Relaxed structures from a DFT study of Ge on As's site at the Ga core of the 30° Shockley partial in GaAs (F-43m)

They can include metastable forms and reference structures, such as a clean host or a free molecule. Learned potentials proposed many of the starting structures, and made any amorphous part.

The defect in the dipole's cell (As287Ga288Ge, charge +2), relaxed in r2SCAN:
576
Lattice="21.4436 -19.6645 0.9696 20.3312 19.6645 -0.8532 0 0 16.0337" pbc="T T T"
As 12.493 9.4 -0.357
Ga 28.722 10.222 -0.289
As 17.195 6.131 -0.183
Ga 26.45 6.947 -0.19
As 19.485 9.397 -0.17
As 26.423 9.394 -0.207
Ga 14.827 10.21 -0.238
Ga 21.8 10.209 -0.161
As 14.852 12.672 -0.22
Ga 24.111 13.479 -0.157
As 21.91 2.851 -0.061
Ga 17.261 3.68 -0.113
Ga 24.21 3.673 -0.078
As 24.149 6.124 -0.145
Ga 19.513 6.942 -0.149
As 21.802 12.664 -0.133
Ga 17.18 13.49 -0.149
As 17.243 15.949 -0.074
As 24.134 15.933 -0.087
Ga 19.574 16.78 -0.041
As 12.971 -0.457 0.144
Ga 15.217 0.413 0.058
Ga 22.033 0.4 0.058
Ga 12.988 -2.917 0.287
Ga 26.849 -2.874 0.264
As 29.292 -6.948 0.412
As 31.644 -3.603 0.423
Ga 10.729 -6.303 0.467
Ga 31.621 -6.089 0.504
As 10.757 -3.895 0.473
As 8.392 -7.009 0.591
Ga 6.098 -2.901 0.712
Ga 34.006 -2.805 0.832
As 6.138 -0.427 0.85
Ga 3.9 0.444 0.952
As 41.201 -0.419 1.073
Ga 38.905 0.415 1.117
As 34.152 -0.354 1.237
As 4.22 2.884 1.195
Ga 6.582 3.685 1.262
As 6.637 6.142 1.369
Ga 34.49 3.762 1.494
As 34.528 6.2 1.536
Ga 8.982 6.924 1.559
Ga 11.327 10.244 1.621
As 11.427 2.807 1.683
As 32.191 3 1.694
As 13.689 6.126 1.724
Ga 29.895 7.021 1.697
As 29.888 9.453 1.703
As 9.58 -0.621 1.761
Ga 13.743 3.671 1.801
As 27.615 6.146 1.808
Ga 16.016 6.941 1.805
As 16 9.397 1.778
As 22.958 9.392 1.841
Ga 18.322 10.213 1.831
Ga 25.266 10.206 1.807
As 25.259 12.657 1.83
As 18.434 2.856 1.917
As 25.373 2.857 1.934
Ga 20.744 3.672 1.932
Ga 27.662 3.694 1.887
As 20.678 6.125 1.865
Ga 22.988 6.939 1.86
As 18.337 12.671 1.858
Ga 20.656 13.488 1.88
Ga 23.023 16.776 1.944
As 30.034 -0.413 2.014
As 20.707 15.945 1.957
As 16.284 -0.414 2.119
As 23.203 -0.423 2.075
Ga 11.764 0.394 2.076
Ga 18.583 0.408 2.079
Ga 25.491 0.405 2.059
As 18.728 -16.788 2.192
Ga 21.041 -15.956 2.161
As 21.107 -13.501 2.246
As 21.041 -3.686 2.199
Ga 16.412 -2.867 2.22
Ga 23.352 -2.875 2.207
Ga 16.502 -12.661 2.307
Ga 23.428 -12.685 2.258
As 16.504 -10.213 2.334
As 23.45 -10.229 2.291
Ga 18.814 -9.402 2.291
Ga 25.775 -9.42 2.336
As 18.79 -6.95 2.276
As 25.765 -6.962 2.314
Ga 21.102 -6.139 2.263
As 14.118 -3.701 2.307
As 28.047 -3.689 2.303
Ga 30.364 -2.836 2.342
Ga 14.158 -6.153 2.352
Ga 28.09 -6.147 2.388
Ga 9.554 -3.009 2.404
Ga 32.171 0.649 2.371
As 30.449 -10.265 2.488
Ga 11.876 -9.43 2.468
As 11.862 -6.99 2.494
As 32.793 -6.943 2.541
Ga 7.232 -6.201 2.61
Ga 35.134 -6.156 2.74
As 7.248 -3.757 2.663
Ga 7.489 0.414 2.74
As 35.191 -3.694 2.816
Ga 37.545 -2.89 2.911
As 2.83 -0.424 2.958
Ga 0.548 0.423 3.007
As 37.786 -0.434 3.115
Ga 35.505 0.374 3.191
As 7.795 2.826 3.256
As 35.62 2.861 3.443
Ga 10.169 3.583 3.609
As 10.163 6.067 3.596
Ga 33.38 7.003 3.557
Ga 31.083 3.855 3.705
As 31.053 6.268 3.689
Ga 12.491 6.924 3.701
As 12.494 9.399 3.65
Ga 28.73 10.236 3.726
As 14.927 2.853 3.849
As 17.189 6.124 3.827
Ga 26.456 6.957 3.816
As 19.486 9.396 3.839
As 26.428 9.406 3.803
Ga 14.826 10.21 3.768
Ga 21.802 10.212 3.848
As 14.849 12.674 3.786
As 21.916 2.855 3.949
As 28.844 2.866 3.866
Ga 17.252 3.67 3.9
Ga 24.215 3.676 3.93
As 24.155 6.129 3.866
Ga 19.508 6.94 3.861
As 21.812 12.67 3.875
Ga 17.178 13.484 3.864
Ga 24.126 13.49 3.851
As 17.237 15.942 3.947
As 24.176 15.949 3.92
Ga 28.916 0.389 4.036
Ga 19.564 16.773 3.974
As 19.769 -0.416 4.081
As 26.635 -0.424 4.09
Ga 15.06 0.409 4.092
Ga 22.061 0.405 4.072
As 22.186 -16.781 4.158
Ga 17.582 -15.956 4.212
Ga 24.515 -15.952 4.174
As 17.58 -3.687 4.222
As 24.531 -3.693 4.233
Ga 19.881 -2.868 4.195
As 12.734 -0.435 4.199
As 17.644 -13.499 4.292
As 24.586 -13.497 4.265
Ga 19.955 -12.679 4.258
Ga 26.918 -12.687 4.332
As 19.968 -10.223 4.291
Ga 15.353 -9.405 4.349
Ga 22.286 -9.41 4.291
As 15.33 -6.958 4.341
As 22.267 -6.955 4.276
Ga 17.634 -6.139 4.282
Ga 24.588 -6.148 4.303
Ga 12.941 -2.882 4.3
Ga 26.847 -2.872 4.271
As 13.051 -10.23 4.437
As 26.951 -10.226 4.354
As 29.299 -6.94 4.415
As 31.66 -3.589 4.41
Ga 29.286 -9.415 4.464
Ga 10.669 -6.134 4.485
Ga 31.628 -6.078 4.506
As 10.635 -3.657 4.497
As 8.381 -6.985 4.604
Ga 6.166 -2.903 4.716
Ga 34.045 -2.857 4.824
As 6.41 -0.439 4.811
Ga 4.084 0.417 4.928
Ga 32.263 0.653 4.867
As 41.168 -0.426 5.103
As 34.392 -0.436 5.216
Ga 38.891 0.419 5.158
As 4.247 2.873 5.194
Ga 6.597 3.675 5.256
As 6.646 6.136 5.365
Ga 34.523 3.771 5.462
As 34.542 6.206 5.536
As 32.244 2.979 5.646
Ga 8.987 6.924 5.56
Ga 11.327 10.245 5.626
As 11.385 2.784 5.714
As 13.676 6.11 5.736
Ga 29.899 7.015 5.713
As 29.89 9.448 5.718
Ga 13.722 3.647 5.818
Ga 27.671 3.691 5.846
As 27.617 6.144 5.813
Ga 16.007 6.931 5.813
As 15.996 9.39 5.784
Ga 18.32 10.208 5.84
Ga 25.263 10.204 5.816
As 25.253 12.652 5.846
As 18.437 2.857 5.924
As 25.381 2.857 5.94
Ga 20.745 3.674 5.938
As 20.678 6.126 5.873
Ga 22.987 6.94 5.866
As 22.956 9.391 5.85
As 18.338 12.667 5.867
Ga 20.658 13.487 5.886
Ga 23.029 16.782 5.942
As 30.267 -0.351 6.001
As 20.712 15.945 5.962
As 16.304 -0.42 6.068
As 23.213 -0.42 6.102
Ga 18.595 0.409 6.055
Ga 25.507 0.406 6.083
As 18.726 -16.783 6.199
Ga 21.041 -15.95 6.172
As 21.046 -3.683 6.214
Ga 16.412 -2.871 6.214
Ga 23.358 -2.872 6.219
As 21.107 -13.496 6.255
Ga 16.514 -12.656 6.31
Ga 23.427 -12.675 6.268
As 16.509 -10.209 6.345
As 23.454 -10.219 6.299
Ga 18.819 -9.399 6.301
Ga 25.78 -9.409 6.346
As 18.792 -6.947 6.29
As 25.778 -6.949 6.321
Ga 14.162 -6.157 6.345
Ga 21.105 -6.137 6.275
As 14.12 -3.706 6.285
As 28.079 -3.666 6.301
Ga 30.402 -2.795 6.33
Ga 11.626 0.384 6.272
Ga 11.876 -9.433 6.438
As 11.864 -6.995 6.435
Ga 28.107 -6.131 6.391
As 30.45 -10.265 6.493
As 32.791 -6.942 6.546
Ga 7.225 -6.211 6.635
Ga 9.521 -3.006 6.623
As 7.222 -3.772 6.712
Ga 35.135 -6.171 6.756
As 35.191 -3.711 6.836
Ga 37.539 -2.889 6.931
As 2.867 -0.416 6.906
Ga 7.347 0.434 6.941
Ga 0.578 0.424 6.979
As 37.762 -0.427 7.159
Ga 35.499 0.454 7.206
As 9.514 -0.614 7.252
As 7.757 2.852 7.284
As 35.628 2.906 7.444
Ga 10.147 3.6 7.631
As 10.153 6.078 7.607
Ga 33.382 7.016 7.553
Ga 31.084 3.763 7.657
As 31.078 6.202 7.684
Ga 12.487 6.927 7.71
As 12.492 9.4 7.657
Ga 28.722 10.222 7.736
As 17.192 6.133 7.835
Ga 26.451 6.946 7.819
As 19.484 9.397 7.85
As 26.423 9.394 7.81
Ga 14.827 10.204 7.777
As 14.854 12.665 7.797
As 14.947 2.851 7.856
As 28.828 2.891 7.866
Ga 17.258 3.682 7.905
Ga 24.213 3.675 7.931
As 24.149 6.126 7.873
Ga 19.51 6.944 7.868
Ga 21.799 10.21 7.857
As 21.8 12.665 7.887
Ga 17.181 13.486 7.873
Ga 24.11 13.48 7.862
As 24.133 15.934 7.933
Ga 29.034 0.45 7.974
As 21.913 2.853 7.956
As 17.243 15.946 7.96
Ga 19.576 16.777 7.984
As 19.733 -0.413 8.094
As 26.738 -0.413 8.08
Ga 15.213 0.413 8.076
Ga 22.037 0.402 8.082
As 22.193 -16.781 8.161
Ga 24.523 -15.954 8.174
Ga 17.605 -15.946 8.225
As 17.565 -3.681 8.232
As 24.552 -3.682 8.239
Ga 19.871 -2.865 8.203
As 12.968 -0.457 8.161
As 17.65 -13.492 8.301
As 24.589 -13.499 8.266
Ga 19.962 -12.674 8.269
Ga 26.924 -12.698 8.334
As 19.976 -10.219 8.3
Ga 22.292 -9.405 8.301
As 22.278 -6.949 8.284
Ga 17.624 -6.134 8.291
Ga 24.599 -6.139 8.309
Ga 12.987 -2.917 8.305
Ga 26.875 -2.868 8.271
As 13.031 -10.205 8.442
As 26.952 -10.233 8.36
Ga 15.344 -9.401 8.357
As 15.316 -6.952 8.351
As 29.295 -6.946 8.423
As 31.641 -3.605 8.416
Ga 29.284 -9.422 8.472
Ga 10.728 -6.302 8.486
Ga 31.624 -6.095 8.517
As 10.756 -3.894 8.491
As 8.392 -7.009 8.613
Ga 6.097 -2.899 8.732
Ga 34.009 -2.896 8.833
As 6.137 -0.426 8.871
Ga 3.899 0.444 8.976
As 41.219 -0.422 9.106
As 34.315 -0.434 9.157
Ga 38.933 0.418 9.168
As 4.218 2.884 9.214
Ga 6.581 3.684 9.28
As 6.635 6.141 9.386
Ga 34.556 3.786 9.482
As 34.539 6.216 9.537
Ga 32.252 0.648 9.639
Ga 8.981 6.921 9.576
Ga 11.325 10.239 9.636
As 11.426 2.807 9.7
As 32.239 3.035 9.692
As 13.687 6.128 9.74
Ga 29.911 6.992 9.703
As 29.895 9.43 9.719
As 9.579 -0.621 9.779
Ga 13.741 3.672 9.818
As 27.62 6.146 9.818
Ga 16.014 6.943 9.824
As 15.997 9.4 9.798
Ga 25.265 10.206 9.822
As 25.259 12.656 9.848
As 18.432 2.857 9.933
As 25.379 2.856 9.942
Ga 20.742 3.674 9.946
Ga 27.661 3.698 9.866
As 20.676 6.126 9.882
Ga 22.986 6.941 9.875
As 22.957 9.393 9.858
Ga 18.32 10.214 9.85
As 18.334 12.672 9.881
Ga 20.654 13.488 9.9
As 20.705 15.945 9.981
Ga 23.021 16.776 9.965
As 16.279 -0.415 10.135
As 23.238 -0.418 10.086
As 30.154 -0.414 10.085
Ga 11.763 0.395 10.094
Ga 18.577 0.409 10.094
Ga 25.54 0.406 10.06
As 18.736 -16.782 10.213
Ga 21.05 -15.952 10.181
As 21.051 -3.681 10.214
Ga 16.411 -2.867 10.237
Ga 23.364 -2.87 10.221
As 21.111 -13.497 10.264
Ga 16.518 -12.654 10.319
Ga 23.432 -12.681 10.276
As 16.509 -10.208 10.348
As 23.454 -10.223 10.307
Ga 18.82 -9.397 10.306
As 25.774 -6.954 10.329
As 18.795 -6.946 10.292
Ga 21.108 -6.135 10.278
As 14.117 -3.703 10.324
As 28.072 -3.677 10.316
Ga 25.78 -9.414 10.353
Ga 14.157 -6.156 10.368
Ga 28.103 -6.143 10.403
Ga 9.554 -3.009 10.422
Ga 30.413 -2.877 10.381
As 30.446 -10.268 10.505
Ga 11.877 -9.436 10.482
As 11.862 -6.995 10.511
As 32.788 -6.95 10.559
Ga 7.231 -6.199 10.629
As 7.248 -3.756 10.681
Ga 35.131 -6.17 10.757
As 35.17 -3.716 10.849
Ga 7.49 0.415 10.759
Ga 37.516 -2.884 10.931
As 2.828 -0.424 10.985
Ga 0.544 0.422 11.042
As 37.725 -0.417 11.128
Ga 35.45 0.457 11.246
As 7.795 2.826 11.273
As 35.632 2.916 11.461
Ga 10.169 3.583 11.626
As 10.162 6.067 11.613
Ga 33.391 6.991 11.574
Ga 31.046 3.797 11.727
As 31.07 6.221 11.699
Ga 12.491 6.925 11.719
As 12.492 9.399 11.669
Ga 28.734 10.228 11.737
As 17.188 6.125 11.844
Ga 26.456 6.955 11.827
As 26.429 9.404 11.816
Ga 14.822 10.216 11.789
As 14.841 12.68 11.812
As 14.927 2.853 11.865
As 28.804 2.89 11.885
Ga 17.252 3.671 11.916
Ga 24.213 3.677 11.939
As 24.154 6.129 11.878
Ga 19.507 6.94 11.878
As 19.485 9.396 11.857
Ga 21.802 10.212 11.865
As 21.812 12.669 11.893
Ga 17.169 13.493 11.882
Ga 24.126 13.489 11.868
As 24.178 15.948 11.938
As 21.916 2.854 11.96
As 17.22 15.954 11.967
Ga 19.55 16.777 11.993
As 19.77 -0.417 12.088
As 26.683 -0.424 12.098
Ga 15.058 0.409 12.108
Ga 22.063 0.404 12.072
Ga 28.955 0.451 12.067
As 22.184 -16.782 12.181
Ga 24.513 -15.953 12.194
Ga 17.605 -15.938 12.235
As 17.58 -3.689 12.237
As 24.543 -3.687 12.248
Ga 19.882 -2.869 12.208
As 12.733 -0.436 12.215
As 17.649 -13.485 12.312
As 24.583 -13.5 12.284
Ga 19.962 -12.671 12.277
Ga 26.915 -12.692 12.349
As 19.972 -10.216 12.309
Ga 22.29 -9.405 12.308
As 22.273 -6.95 12.292
Ga 17.634 -6.141 12.298
Ga 24.594 -6.144 12.319
Ga 12.941 -2.884 12.316
Ga 26.866 -2.878 12.289
As 26.945 -10.232 12.371
Ga 15.352 -9.41 12.366
As 15.329 -6.962 12.357
As 29.285 -6.957 12.436
As 31.643 -3.637 12.448
As 13.049 -10.24 12.452
Ga 29.278 -9.428 12.482
Ga 10.67 -6.139 12.502
Ga 31.612 -6.112 12.532
As 10.636 -3.661 12.514
As 8.383 -6.991 12.618
Ga 6.167 -2.902 12.733
Ga 33.995 -2.835 12.836
As 6.412 -0.439 12.829
Ga 4.087 0.417 12.947
Ge 34.256 -0.434 13.147
As 41.127 -0.42 13.124
Ga 38.831 0.414 13.19
As 4.248 2.872 13.212
Ga 6.597 3.675 13.274
As 6.646 6.135 13.382
Ga 34.532 3.772 13.511
Ga 32.208 0.648 13.614
As 34.534 6.208 13.565
Ga 8.986 6.922 13.578
Ga 11.326 10.242 13.647
As 11.386 2.784 13.731
As 32.207 3.043 13.723
Ga 29.905 6.999 13.726
As 29.892 9.436 13.725
Ga 13.723 3.648 13.835
As 13.676 6.111 13.753
As 27.613 6.151 13.828
Ga 16.007 6.933 13.831
As 15.995 9.393 13.803
Ga 25.264 10.201 13.831
As 18.439 2.856 13.938
Ga 27.645 3.704 13.894
As 20.679 6.124 13.888
Ga 22.988 6.938 13.882
As 22.957 9.389 13.866
Ga 18.319 10.21 13.855
As 25.255 12.649 13.861
As 18.336 12.669 13.88
Ga 20.656 13.488 13.902
As 25.365 2.855 13.952
Ga 20.747 3.672 13.952
As 20.71 15.946 13.974
Ga 23.027 16.782 13.956
As 16.305 -0.421 14.082
As 23.203 -0.423 14.1
As 30.11 -0.397 14.113
Ga 18.596 0.407 14.066
Ga 25.493 0.404 14.079
As 18.715 -16.787 14.227
Ga 21.032 -15.954 14.194
As 21.044 -3.685 14.228
Ga 16.412 -2.873 14.229
Ga 23.355 -2.875 14.232
As 21.103 -13.498 14.275
Ga 16.511 -12.657 14.334
Ga 23.423 -12.678 14.286
As 23.449 -10.222 14.317
Ga 18.817 -9.4 14.319
As 25.77 -6.956 14.341
As 18.79 -6.948 14.306
Ga 21.103 -6.139 14.29
As 14.12 -3.708 14.301
As 28.063 -3.68 14.332
Ga 11.628 0.384 14.289
As 16.506 -10.21 14.364
Ga 25.776 -9.415 14.364
Ga 14.162 -6.16 14.362
Ga 28.098 -6.144 14.415
Ga 30.396 -2.856 14.382
As 30.449 -10.268 14.512
Ga 11.877 -9.441 14.456
As 11.865 -7.001 14.45
As 32.788 -6.948 14.571
Ga 7.226 -6.212 14.647
Ga 9.523 -3.007 14.638
As 7.224 -3.773 14.726
Ga 35.125 -6.149 14.782
As 35.16 -3.69 14.86
Ga 37.504 -2.874 14.947
As 2.859 -0.415 14.918
Ga 0.567 0.422 14.988
Ga 7.351 0.435 14.957
As 37.644 -0.407 15.179
Ga 35.317 0.448 15.23
As 9.517 -0.615 15.268
As 7.759 2.852 15.301
As 35.602 2.897 15.498
Ga 10.149 3.601 15.648
As 10.154 6.078 15.624
Ga 33.373 7.011 15.591
As 31.06 6.222 15.719
Ga 12.488 6.927 15.728
Ga 31.044 3.788 15.761
As 14.949 2.851 15.872
As 28.793 2.894 15.896
As 19.731 -0.415 16.106
As 26.64 -0.424 16.1
Ga 28.901 0.45 16.06
As 22.191 -16.784 16.178
Ga 17.578 -15.952 16.249
Ga 24.521 -15.956 16.19
As 17.564 -3.682 16.248
Ga 19.869 -2.867 16.218
As 17.641 -13.496 16.324
As 24.587 -13.501 16.283
Ga 19.953 -12.678 16.287
As 19.97 -10.223 16.318
Ga 22.286 -9.41 16.318
As 22.269 -6.956 16.301
Ga 17.622 -6.136 16.309
Ga 24.589 -6.148 16.329
As 24.533 -3.692 16.257
Ga 26.922 -12.699 16.351
As 26.95 -10.235 16.378
Ga 15.341 -9.403 16.377
As 15.314 -6.953 16.369
As 13.029 -10.208 16.464
Ga 29.283 -9.423 16.49
